Simulation summary

Q: What does PBEsol (partly with r²SCAN force constants) + T-matrix and Boltzmann transport give for Tl on Si's site in diamond cubic Si (space group Fd-3m) (charge -1, no free-carrier scattering, 1e20 defects/cm³) (remark: the same calculation in r2SCAN missed its lab check on dopants that give free carriers)?
A: The κph at 300 K for a 20 nm phonon-boundary scattering length is 11.8 W/(m K), the κph at 300 K for a 100 nm phonon-boundary scattering length is 22.1 W/(m K) and the κph at 300 K for a 1000 nm phonon-boundary scattering length is 32.3 W/(m K).

Q: What does HSE06 (partly with r²SCAN force constants) + T-matrix and Boltzmann transport give for a Sr_Si center in 4H-SiC (space group P63mc) (4H phase, silicon k position, q = -2, 1×10²⁶ defects/m³, no scattering by free electrons or holes) (remark: the same calculation in r2SCAN missed its lab check on dopants that give free carriers; the defect's scattering is probably a little low; may not be converged in the phonon mesh; from a small supercell, whose images affect the defect strongly)?
A: The 300 K lattice thermal conductivity k⊥c is 154 W/(m K) and the phonon thermal conductivity parallel to the c-axis at T = 300 K is 133 W/(m K).

Q: What does PBEsol (partly with r²SCAN force constants) + T-matrix and Boltzmann transport give for a Li_i center in C (space group Fd-3m) (charge state -1, free-carrier scattering neglected, defect concentration 1 × 10²⁰ cm⁻³) (remark: the same calculation in r2SCAN missed its lab check on dopants that give free carriers; from a small supercell, whose images affect the defect strongly)?
A: The κL (300 K, massless defect, IFC perturbation only) is 910 W/(m K).

Q: What does r²SCAN + T-matrix and Boltzmann transport give for a Mo_Al center in zincblende AlAs (space group F-43m) (charge state +1, 2 unpaired electrons, free-carrier scattering neglected, defect concentration 1 × 10²⁰ cm⁻³) (remark: this method missed its lab check on dopants that give free carriers; leaves out scattering by the defect's spin or reorientation)?
A: The lattice thermal conductivity κL at 300 K in the mass-only approximation for defect scattering is 48.6 W/(m K).